Within LAK ΔSCF on r2SCAN geometries, a-InGaZnO (In:Ga:Zn = 3:1:1) (no defects) (remark: such values missed their lab check; a learned potential made the glass) is found to have a maximum over 8 quenched samples of the change in the average O 1s minus In 3d binding-energy separation relative to crystalline In2O3 of 0.05 eV, a run-to-run scatter (1σ, 8 melt-quench runs) of the change in average ΔE_B(O 1s − In 3d) of 0.04 eV, a sample-averaged shift (8 quenched samples) in the mean O 1s minus Zn 2p binding-energy difference, referenced to crystalline ZnO of -0.42 eV, a Δ⟨BE(O 1s) − BE(Zn 2p)⟩ vs crystalline ZnO, min over 8 quenched samples of -0.56 eV, a maximum over 8 quenched samples of the change in the average O 1s minus Zn 2p binding-energy separation relative to crystalline ZnO of -0.33 eV and a run-to-run scatter (1σ, 8 melt-quench runs) of the change in average ΔE_B(O 1s − Zn 2p) of 0.08 eV.